[PBE] PtZrGe (space group F-43m), (1 1 0) surface plane, 10.8 Å film (remark: doubtful: it includes the strain energy of another functional's geometry): surface energy = 1.9 J/m²
[PBEsol] ordered Mg0.8Cd0.2O (space group Immm): electron effective mass = 0.29 electron masses
[MACE-MPA-0 (machine-learned potential)] SiC (space group Imm2), neutral vacant carbon site (site 3 of 3), 30-atom cell, Si-rich: formation energy = 1.1 eV
[HSE06] A-type Sc2O3, (11-20) surface plane, 10.1 Å film: ionization energy = 5.7 eV
[HSE06@PBE] WSeTe (space group P-3m1), two-dimensional structure, 4 layers: calculated smallest direct gap = 1.906 eV
[AM05] wurtzite AlP (space group P63mc), (10-10) surface, 13.4 Å film: calculated band gap = 1.7 eV; vs measured: bulk AlP (F-43m): band gap 2.45 eV (300 K, indirect)
[PBEsol] YSc2N3 (space group P-3m1), (10-10) surface, 8.5 Å film: surface energy = 3.1 J/m²
[PBE] Fe2P-type BaCl2, (10-10) surface plane, 6.9 Å film: ionization energy = 7.5 eV